DFT results

crystal; space group; system; functional; remark; result; measured
tetragonal dihafnium nitride (Hf2N); P42/mnm; under 8 GPa; SCAN; -; density of states within about 0.2 eV of the Fermi energy 0.400 states/eV per atom; -
zeta′-Au5Sn; -; -; PBEsol; -; density of states within about 0.2 eV of the Fermi energy 0.276 states/eV per atom; -
cubic hafnium (Hf); Fm-3m; -; PW91; -; "density of states within about 0.2 eV of the Fermi energy 1.409 states/eV per atom; Fermi velocity averaged over the Fermi surface 4.876 10⁵ m/s; intraband plasma frequency ωp (isotropic average) 6.741 eV; ρ0λ averaged over transport directions 5.799 10⁻¹⁶ Ω m²"; -
γ-titanium monohydride; P42/mmc; (001) plane strained biaxially by +3%; r2SCAN; -; "density of states within about 0.2 eV of the Fermi energy 0.528 states/eV per atom; Fermi velocity averaged over the Fermi surface 2.803 10⁵ m/s"; -
orthorhombic TiTaSi2; Immm; (010) in-plane biaxial strain of +3%, no out-of-plane cell relaxation; LDA; -; "density of states within about 0.2 eV of the Fermi energy 0.551 states/eV per atom; Fermi velocity averaged over the Fermi surface 5.136 10⁵ m/s"; -
Be2Cu; Fd-3m; at 9 GPa; PBEsol; -; density of states within about 0.2 eV of the Fermi energy 0.150 states/eV per atom; -
orthorhombic ScVSiGe; Pmc21; (100) plane strained biaxially by -0.8%; rVV10; -; density of states within about 0.2 eV of the Fermi energy 0.389 states/eV per atom; -
rhombohedral HfZr2Nb2N5; R3m; same cell size and shape as HfTi2Nb2N5; r2SCAN; -; density of states within about 0.2 eV of the Fermi energy 0.311 states/eV per atom; -
TiWO5; Amm2; -2.4% biaxial strain in the (001) plane; PBEsol; -; "density of states within about 0.2 eV of the Fermi energy 0.090 states/eV per atom; ⟨σ∥⟩ (tension positive) -12.46 GPa"; -
trigonal MnPtNi; P3m1; same cell size and shape as MnFeNi; PBEsol; -; "density of states within about 0.2 eV of the Fermi energy 1.234 states/eV per atom; Fermi velocity averaged over the Fermi surface 3.439 10⁵ m/s; intraband plasma frequency ωp (isotropic average) 7.142 eV; ħω_p,ab 7.726 eV; bare c-axis plasma frequency ωp,c 5.801 eV; ρ0λ averaged over transport directions 4.462 10⁻¹⁶ Ω m²"; -
CuSnO2; P4mm; +1% biaxial strain in the (001) plane; LAK; -; "density of states within about 0.2 eV of the Fermi energy 0.340 states/eV per atom; Fermi velocity averaged over the Fermi surface 3.921 10⁵ m/s"; -
monoclinic VCuBr2F; P2/m; under 10 GPa; PBEsol; -; "density of states within about 0.2 eV of the Fermi energy 0.469 states/eV per atom; near-EF spin polarization 58.52 %; maximum spin magnetic moment on a single atom 2.324 μ_B"; -
SnSeTe; P3m1; on the lattice of PtSeTe; rSCAN; -; "density of states within about 0.2 eV of the Fermi energy 0.348 states/eV per atom; Fermi velocity averaged over the Fermi surface 9.445 10⁵ m/s"; -
MgCdTe2; P4/mmm; -0.5% uniaxial strain along [001]; r2SCAN; -; "density of states within about 0.2 eV of the Fermi energy 0.165 states/eV per atom; Fermi velocity averaged over the Fermi surface 4.010 10⁵ m/s; E_strained − E_unstrained 0.146 meV atom⁻¹; stress along the uniaxial loading direction (positive for tension) -0.378 GPa"; -
tetragonal VTiCN; P4/mmm; +1% axial strain in the [001] direction; LDA; -; "density of states within about 0.2 eV of the Fermi energy 0.519 states/eV per atom; Fermi velocity averaged over the Fermi surface 5.023 10⁵ m/s; stress along the uniaxial loading direction (positive for tension) 6.396 GPa"; -
orthorhombic NiGe; Pnma; -2% biaxial strain in the (001) plane; PBEsol; -; "density of states within about 0.2 eV of the Fermi energy 0.334 states/eV per atom; E_strained − E_unstrained 7.108 meV atom⁻¹; ⟨σ∥⟩ (tension positive) -4.468 GPa"; -
hexagonal SnSSe; P63mc; -; LDA; -; density of states within about 0.2 eV of the Fermi energy 0.401 states/eV per atom; -
tetragonal CuSiSb2; P4/mmm; under 6 GPa; AM05; -; density of states within about 0.2 eV of the Fermi energy 0.478 states/eV per atom; -
hexagonal LaHg2; P6/mmm; (0001) in-plane biaxial strain of -3%, no out-of-plane cell relaxation; PBEsol; -; "density of states within about 0.2 eV of the Fermi energy 0.688 states/eV per atom; Fermi velocity averaged over the Fermi surface 5.575 10⁵ m/s; E_strained − E_unstrained 30.23 meV atom⁻¹; ⟨σ∥⟩ (tension positive) -7.090 GPa"; -
rhombohedral Hg2SSe; R-3m; -; PBEsol; -; "density of states within about 0.2 eV of the Fermi energy 0.494 states/eV per atom; Fermi velocity averaged over the Fermi surface 5.737 10⁵ m/s"; -
FePt2Ni; Pmmm; -; PBE; -; "density of states within about 0.2 eV of the Fermi energy 1.007 states/eV per atom; Fermi velocity averaged over the Fermi surface 3.228 10⁵ m/s; near-EF spin polarization -43.24 %; maximum spin magnetic moment on a single atom 3.050 μ_B"; -
Au4SnSb; R3; at 4 GPa; LAK; -; density of states within about 0.2 eV of the Fermi energy 0.348 states/eV per atom; -
cubic perovskite PbMoO3; Pm-3m; under 2 GPa; LDA; -; density of states within about 0.2 eV of the Fermi energy 0.397 states/eV per atom; -
Y6PbSn; P4/mmm; -; PBE+SOC; -; density of states within about 0.2 eV of the Fermi energy 1.523 states/eV per atom; -
ZrMoS5; Pm; -; PBEsol; doubtful: the cell's symmetry or starting geometry may have kept it from a lower structure; density of states within about 0.2 eV of the Fermi energy 0.394 states/eV per atom; -
γ′-tetrairon nitride; -; -; PBEsol; -; "density of states within about 0.2 eV of the Fermi energy 1.275 states/eV per atom; near-EF spin polarization -34.56 %; maximum spin magnetic moment on a single atom 2.914 μ_B"; ordered moment = 2.01 μB (γ', for Fe, Fe(II) face-centre site, neutron or hyperfine field)
MnFeTe2; P-3m1; +1% biaxial strain in the (0001) plane; r2SCAN+rVV10; -; "density of states within about 0.2 eV of the Fermi energy 0.334 states/eV per atom; near-EF spin polarization 71.12 %; maximum spin magnetic moment on a single atom 3.885 μ_B"; -
fluorite-type CoSi2; Fm-3m; -; rSCAN; -; "density of states within about 0.2 eV of the Fermi energy 0.324 states/eV per atom; Fermi velocity averaged over the Fermi surface 7.804 10⁵ m/s"; -
tetragonal Mn6NaZnN2; P4/mmm; -; PBEsol; -; "density of states within about 0.2 eV of the Fermi energy 0.823 states/eV per atom; near-EF spin polarization -25.25 %; maximum spin magnetic moment on a single atom 2.544 μ_B"; -
orthorhombic ZrTiSi2; Pmm2; under 10 GPa; r2SCAN; -; density of states within about 0.2 eV of the Fermi energy 0.452 states/eV per atom; -
PdCoO2 delafossite; -; -; LAK; doubtful; density of states within about 0.2 eV of the Fermi energy 0.145 states/eV per atom; -
hexagonal antimony (Sb); P63/mmc; -; LDA; -; "density of states within about 0.2 eV of the Fermi energy 0.672 states/eV per atom; Fermi velocity averaged over the Fermi surface 11.05 10⁵ m/s"; -